[HSE06 on r2SCAN geometries] InGaZnO4 (amorphous), O atom (bonded to 2 In and 1 Ga; to 2 In, 1 Ga and 1 Zn without the defect; 2.52 Å from the defect) at an O vacancy holding one H (charge -1; as H on metal; the missing O was bonded to 2 Ga and 1 Zn; nearest metals In at 2.0 Å, In at 2.1 Å, In at 2.4 Å, Ga at 2.8 Å and Ga at 3.5 Å) (remark: such values missed their lab check; a learned potential made the glass; it may ionize in a larger cell; metals trap two of the electrons, and in HSE06 such forms are almost never as stable as charge +1): quadrupole coupling C_Q of ¹⁷O = 5.72 MHz